crystal & space group & theory & result & observed \\
\hline
As4Te5I2 & R-3m & r2SCAN+D4, averaged at 300 K & average hole effective mass 0.60 mₑ & - \\
TlBa2BiS4 (thallium barium bismuth sulfide) & Cm & r2SCAN+rVV10, averaged at 300 K & average hole effective mass 0.35 mₑ & - \\
NaSrInO3 & C2/m & a calculation of effective masses (r2SCAN on HSE06's structure, without spin-orbit coupling) & average hole effective mass 2.35 mₑ; electron density-of-states effective mass 0.33 mₑ; smallest principal value of the conduction-band effective mass tensor 0.32 mₑ; heaviest principal electron mass 0.35 mₑ; interband spacing to the next-higher band at the electron band edge 3.82 eV; density of states effective mass of holes mdh 8.34 mₑ & - \\
ClCrSe & Pmmn & r2SCAN+rVV10, averaged at 300 K & average hole effective mass 0.54 mₑ & - \\
MgCdS2 (magnesium cadmium sulfide) & R-3m & a calculation of effective masses (r2SCAN on HSE06's structure, without spin-orbit coupling) & average hole effective mass 1.14 mₑ; electron density-of-states effective mass 0.67 mₑ; smallest principal value of the conduction-band effective mass tensor 0.29 mₑ; heaviest principal electron mass 0.32 mₑ; interband spacing to the next-higher band at the electron band edge 2.61 eV; density of states effective mass of holes mdh 4.39 mₑ & - \\
AgScSe2 (silver scandium selenide) & R-3m & a calculation of effective masses (r2SCAN on HSE06's structure, without spin-orbit coupling) & average hole effective mass 0.37 mₑ; electron density-of-states effective mass 2.96 mₑ; smallest principal value of the conduction-band effective mass tensor 1.05 mₑ; heaviest principal electron mass 1.94 mₑ; interband spacing to the next-higher band at the electron band edge 1.38 eV; density of states effective mass of holes mdh 0.73 mₑ & - \\
LuSI & Pmmn & r2SCAN+D4, averaged at 300 K & average hole effective mass 0.59 mₑ & - \\
BiIMnTe2 & P3m1 & r2SCAN+rVV10, averaged at 300 K & average hole effective mass 1.22 mₑ & - \\
HgI2 (mercury iodide) & P-3m1 & r2SCAN+rVV10, averaged at 300 K & average hole effective mass 0.78 mₑ & HgI2 (phase not stated): hole mass = 1.025 m_e (in the basal plane, polaron mass, at 5 K or lower, cyclotron resonance) \\
Mn2ZnAs2 (manganese zinc arsenide) & P4_2/nmc & r2SCAN, averaged at 300 K & average hole effective mass 1.24 mₑ & - \\
RaAg2GeSe4 & I222 & r2SCAN+rVV10, averaged at 300 K & average hole effective mass 0.40 mₑ & - \\
ClCuTe2 & P2_1/c & r2SCAN+rVV10, averaged at 300 K & average hole effective mass 1.35 mₑ & - \\
1T-ZrS2 & P-3m1 & r2SCAN+rVV10, averaged at 300 K & average hole effective mass 0.81 mₑ & - \\
Ga2CrS4 (gallium chromium sulfide) & C2/m & r2SCAN+rVV10, averaged at 300 K & average hole effective mass 3.31 mₑ & - \\
Br4CaTe2Y2 & C2/m & r2SCAN, averaged at 300 K & average hole effective mass 0.78 mₑ & - \\
ISbTe & R3m & r2SCAN+rVV10, averaged at 300 K & average hole effective mass 0.64 mₑ & - \\
2H-MoSSe & - & r2SCAN, averaged at 300 K & average hole effective mass 0.95 mₑ & - \\
IrSbSe & Pca2_1 & r2SCAN, averaged at 300 K & average hole effective mass 0.50 mₑ & - \\
GePtSe & P2_13 & r2SCAN+rVV10, averaged at 300 K & average hole effective mass 0.30 mₑ & - \\
NaCdSb (sodium cadmium antimonide) & Pnma & a calculation of effective masses (r2SCAN on HSE06+D3's structure, without spin-orbit coupling) & average hole effective mass 0.36 mₑ; electron density-of-states effective mass 0.28 mₑ; smallest principal value of the conduction-band effective mass tensor 0.10 mₑ; heaviest principal electron mass 2.28 mₑ; interband spacing to the next-higher band at the electron band edge 0.40 eV; density of states effective mass of holes mdh 0.57 mₑ & - \\
LiCaAs (lithium calcium arsenide) & Pnma & a calculation of effective masses (r2SCAN on HSE06's structure, without spin-orbit coupling) & average hole effective mass 0.44 mₑ; electron density-of-states effective mass 1.33 mₑ; smallest principal value of the conduction-band effective mass tensor 0.36 mₑ; heaviest principal electron mass 1.29 mₑ; interband spacing to the next-higher band at the electron band edge 0.53 eV; density of states effective mass of holes mdh 0.51 mₑ & - \\
K2RhGaH6 (potassium rhodium gallium hydride) & Fm-3m & a calculation of effective masses (r2SCAN on HSE06's structure, without spin-orbit coupling) & average hole effective mass 0.15 mₑ; electron density-of-states effective mass 4.73 mₑ; smallest principal value of the conduction-band effective mass tensor 0.30 mₑ; heaviest principal electron mass 0.30 mₑ; interband spacing to the next-higher band at the electron band edge 0.99 eV; density of states effective mass of holes mdh 0.45 mₑ & - \\
Br2ILi & P4_2/m & r2SCAN+D4, averaged at 300 K & average hole effective mass 1.49 mₑ & - \\
CuAuCl2 (copper gold chloride) & C2/c & r2SCAN, averaged at 300 K & average hole effective mass 1.12 mₑ & - \\
spinel Al2Se4Zn & - & a calculation of effective masses (r2SCAN on HSE06's structure, without spin-orbit coupling) & average hole effective mass 0.56 mₑ; electron density-of-states effective mass 0.48 mₑ; smallest principal value of the conduction-band effective mass tensor 0.36 mₑ; heaviest principal electron mass 0.36 mₑ; interband spacing to the next-higher band at the electron band edge 0.03 eV; density of states effective mass of holes mdh 4.45 mₑ & - \\
stannite Cu2SiTe4Zn & I-42m & r2SCAN+rVV10, averaged at 300 K & average hole effective mass 0.42 mₑ & - \\
MgCdO2 (magnesium cadmium oxide) & Fd-3m & r2SCAN, averaged at 300 K & average hole effective mass 2.18 mₑ & - \\
CuPt-ordered InGaAs2 & R3m & r2SCAN+rVV10, averaged at 300 K & average hole effective mass 0.34 mₑ & - \\
CdGeO5Si & P2_1 & a calculation of effective masses (r2SCAN on HSE06's structure, without spin-orbit coupling) & average hole effective mass 11.25 mₑ; electron density-of-states effective mass 0.47 mₑ; smallest principal value of the conduction-band effective mass tensor 0.45 mₑ; heaviest principal electron mass 0.51 mₑ; interband spacing to the next-higher band at the electron band edge 2.92 eV; density of states effective mass of holes mdh 8.72 mₑ & - \\
S2Se4W3 & P-6m2 & r2SCAN, averaged at 300 K & average hole effective mass 0.96 mₑ & - \\
K2AgPdCl5 & P4/mmm & a calculation of effective masses (r2SCAN on HSE06's structure, without spin-orbit coupling) & average hole effective mass 0.62 mₑ; electron density-of-states effective mass 0.51 mₑ; smallest principal value of the conduction-band effective mass tensor 0.51 mₑ; heaviest principal electron mass 0.53 mₑ; interband spacing to the next-higher band at the electron band edge 4.25 eV; density of states effective mass of holes mdh 1.23 mₑ & - \\
Cd3P2S2Sn & Pmc2_1 & r2SCAN+rVV10, averaged at 300 K & average hole effective mass 0.53 mₑ & - \\